[r2SCAN-D4//ωB97X-D3(BJ)] gaseous AlMe3(C2H4), name: (ethylene)trimethylaluminium (remark: not checked against measurements): vertical IP = 8.86 eV, AIE = 8.11 eV, EA (adiabatic) = 0.80 eV, negative-ion vertical detachment energy = 2.02 eV
[PBE0-D3(BJ)//ωB97X-D3(BJ)] gaseous Sb(SH), name: (sulfanyl)antimony (remark: not checked against measurements): vertical IP = 7.94 eV, AIE = 7.90 eV, vertical electron affinity = 1.34 eV, EA (adiabatic) = 1.41 eV, negative-ion vertical detachment energy = 1.42 eV
[r2SCAN-D4//ωB97X-D3(BJ)] gaseous Si(NH2)(NMe2)2, name: amidobis(dimethylamido)silicon (remark: not checked against measurements): vertical IP = 6.12 eV, AIE = 5.13 eV, vertical electron affinity = -0.03 eV, EA (adiabatic) = 0.80 eV, negative-ion vertical detachment energy = 1.48 eV
[ωB97M-V//ωB97X-D3(BJ)] gaseous SnH3(CF3), name: trihydrido(trifluoromethyl)tin (remark: not checked against measurements): vertical IP = 11.26 eV, AIE = 9.91 eV, EA (adiabatic) = 0.24 eV, negative-ion vertical detachment energy = 1.93 eV
[B2GP-PLYP-D3(BJ)//ωB97X-D3(BJ)] gaseous BeO, name: beryllium monoxide (remark: not checked against measurements): vertical IP = 10.11 eV, AIE = 9.90 eV, vertical electron affinity = 2.09 eV, EA (adiabatic) = 2.14 eV, negative-ion vertical detachment energy = 2.15 eV
[PBE0-D3(BJ)//ωB97X-D3(BJ)] gaseous GaEtCl, name: chloro(ethyl)gallium (remark: not checked against measurements): vertical IP = 7.84 eV, AIE = 6.87 eV, vertical electron affinity = 1.24 eV, EA (adiabatic) = 1.75 eV, negative-ion vertical detachment energy = 2.07 eV
[B2GP-PLYP-D3(BJ)//ωB97X-D3(BJ)] gaseous P(SiH3), name: (silyl)phosphorus (remark: not checked against measurements): vertical IP = 9.60 eV, adiabatic ionization energy (AIE) including structural rearrangement of the cation = 7.98 eV, vertical electron affinity = 1.38 eV, EA (adiabatic) = 1.55 eV, negative-ion vertical detachment energy = 1.69 eV
[CCSD(T)//ωB97X-D3(BJ)] gaseous Pd(allyl)F, name: (allyl)fluoropalladium (remark: not checked against measurements): vertical IP = 9.39 eV, AIE = 9.07 eV, vertical electron affinity = 0.71 eV, EA (adiabatic) = 1.17 eV, negative-ion vertical detachment energy = 1.50 eV
[PBE0-D3(BJ)//ωB97X-D3(BJ)] gaseous Zr(MeCp)Me, name: methyl(methylcyclopentadienyl)zirconium (remark: not checked against measurements): vertical IP = 5.82 eV, AIE = 5.62 eV, vertical electron affinity = 0.43 eV
[CCSD(T)//ωB97X-D3(BJ)] gaseous Sn(OtBu), name: (tert-butoxo)tin (remark: not checked against measurements): vertical IP = 6.46 eV, AIE = 6.22 eV, vertical electron affinity = 0.79 eV, EA (adiabatic) = 0.95 eV, negative-ion vertical detachment energy = 1.02 eV
[PBE0-D3(BJ)//ωB97X-D3(BJ)] gaseous GeMeEt, name: ethyl(methyl)germanium (remark: not checked against measurements): vertical IP = 8.00 eV, AIE = 7.57 eV, vertical electron affinity = 0.51 eV, EA (adiabatic) = 0.63 eV, negative-ion vertical detachment energy = 0.66 eV
[PBE0-D3(BJ)//ωB97X-D3(BJ)] gaseous GaH2(OMe), name: dihydrido(methoxo)gallium (remark: not checked against measurements): vertical IP = 10.09 eV, AIE = 9.22 eV, EA (adiabatic) = 0.30 eV, negative-ion vertical detachment energy = 1.13 eV